* H interstitial in an amorphous In-Si mixed oxide (In:Si = 5:1 by moles of metal), 155-atom sample no. 3, Fermi level at the conduction band minimum, against ½H2: r²SCAN (remark: a learned potential made the glass; the activation energy is too high, to judge by measurements on In-Ga-Zn oxides) E_f + Em (lowest formation energy, long-range migration barrier), q = +1 0.06 eV
* a-In-Ga-Zn-O (In:Ga:Zn = 3:2:1) containing an H_i defect, 174-atom sample no. 1, Fermi level at the conduction band minimum, against ½H2: DD-PBE0 (remark: a learned potential made the glass; the activation energy is too high, to judge by measurements) E_f + Em (lowest formation energy, long-range migration barrier), q = +1 0.48 eV
* interstitial H in amorphous In-Ga-Sn oxide (In:Ga:Sn = 4:1:1), 155-atom sample no. 6, Fermi level at the conduction band minimum, against ½H2: HISS (remark: a learned potential made the glass; the activation energy is too high, to judge by measurements on In-Ga-Zn oxides) E_f + Em (lowest formation energy, long-range migration barrier), q = +1 0.16 eV
* a-In-Si-Zn-O (In:Si:Zn = 3:1:2) containing an H_i defect, 145-atom sample no. 1, Fermi level at the conduction band minimum, against ½H2: HSE06 (relaxed in HSE06) (remark: a learned potential made the glass; the activation energy is too high, to judge by measurements on In-Ga-Zn oxides) E_f + Em (lowest formation energy, long-range migration barrier), q = +1 0.25 eV
* an O vacancy in amorphous In-Ga-Zn oxide (In:Ga:Zn = 10:1:1), mean over samples, Fermi level at the conduction band minimum, against ½O2: r²SCAN (remark: a learned potential made the glass; not checked against measurements) E_f + Em (lowest formation energy, long-range migration barrier), q = +2 2.32 eV
* H interstitial in an amorphous In-Ge mixed oxide (In:Ge = 5:1 by moles of metal), 155-atom sample no. 6, Fermi level at the conduction band minimum, against ½H2: r²SCAN (remark: a learned potential made the glass; the activation energy is too high, to judge by measurements on In-Ga-Zn oxides) E_f + Em (lowest formation energy, long-range migration barrier), q = +1 -0.44 eV
* interstitial hydrogen in amorphous Ga2O3, 180-atom sample no. 3, Fermi level at the conduction band minimum, against ½H2: HSE (remark: a learned potential made the glass; the activation energy is too high, to judge by measurements) E_f + Em (lowest formation energy, long-range migration barrier), q = +1 0.85 eV